* cubic ScPdAs (space group #216): HSE06 volume 18.8 Å³ per atom